1. beta-Ga2O3 (C2/m), Na on the Ga site, on the Ga site with 6 O neighbours at a mean 2.00 Å, net spin 2 μB at charge +2 and 1 μB at charge +1: DD-r2SCAN (remark: the host also self-traps holes; from an extrapolated curve; such barriers missed their lab check, and real ones can be far lower) classical barrier for hole capture at charge state +1 (configuration-coordinate diagram) 0.00 eV
2. ferroelectric orthorhombic HfO2, C on the O site, on the O site with 4 Hf neighbours at a mean 2.18 Å, net spin 1 μB at charge -1 and 0 μB at charge -2: DD-r2SCAN (remark: from an extrapolated curve; such barriers missed their lab check, and real ones can be far lower) classical barrier for hole capture at charge state -2 (configuration-coordinate diagram) 1.63 eV